Calculated properties

3-layer MoSe2 structure ordered AbA, CaC, AcA from bottom to top, anion positions in capital letters, lowest atomic plane first
functional: HSE06-D3(BJ) on r2SCAN+rVV10 geometries
remark: not checked against measurements
electrostatic potential step Δφ across the slab (vacuum above minus below): 47.4 mV
out-of-plane dipole moment per unit area P_2D (positive upward): 0.420 pC/m

Pd2Si (space group P-62m, no. 189), interstitial Pd (Pd_i)
functional: r2SCAN
remark: not checked against measurements; the vibrations may not be converged with the k-points; the crystal distorts easily, so it may depend on the cell; may be far off, as the crystal is nearly unstable
Vineyard attempt frequency in the basal plane: 0.36 THz

gaseous Mn(OAc)2, name: bis(acetato)manganese
functional: B2GP-PLYP-D3(BJ)//ωB97X-D3(BJ)
remark: not checked against measurements
adiabatic ionisation energy: 8.24 eV

adsorbed NHN on Rh(211)
functional: RPBE//rev-vdW-DF2
remark: the same calculation in rev-vdW-DF2 missed its lab check
formation energy referenced to gas-phase NH3 and H2: 1.86 eV

additional H atom in a-Ti35Si22N43, average over structural realizations
functional: r2SCAN
remark: not checked against measurements; a learned potential made the glass
zero-point correction to the solution energy at the most stable site (from H2 gas): 0.07 eV
zero-point correction to the activation energy of permeation (from H2 gas): -0.01 eV
zero-point correction to the activation energy of diffusion: -0.08 eV

regular silicon-silicon bond near the interface of SiO2 with (001) silicon (structural model 3), 1.6 Å into the Si from interface 1, total charge 0, reaction: Si-Si + HF → Si-F + H-Si
functional: RPBE
remark: one path at one site in one model; an end point may not be fully relaxed; not checked against measurements
relative energy of the initial state (zero: separated neutral site and HF gas molecule): 0.32 eV
energy of the transition state with respect to the neutral site plus free HF: 2.11 eV
E_FS − E(site⁰) − E(HF, gas): 0.31 eV

conversion of adsorbed Al(CH3)2 and adsorbed RuF5 into adsorbed Al(CH3)2F and adsorbed RuF4 on Al-terminated RuAl(100)
functional: harmonic transition-state theory on RPBE//rev-vdW-DF2
remark: a lower minimum lies just before the saddle
log10 k_fwd (s⁻¹ per site, unit coverages) at 200 °C: 9.2
log10 k_fwd (s⁻¹ per site, unit coverages) at 300 °C: 9.9
log10 k_fwd (s⁻¹ per site, unit coverages) at 400 °C: 10.4

amorphous In-Ga-Zn-O (In:Ga:Zn = 3:1:2), In atom (bonded to 6 O at 2.07 to 2.24 Å), sample 3, generated by quenching, no defect introduced
functional: HSE06 on r2SCAN geometries
remark: such values missed their lab check, which had only other elements; a learned potential made the glass
¹¹⁵In quadrupolar coupling constant C_Q: -169 MHz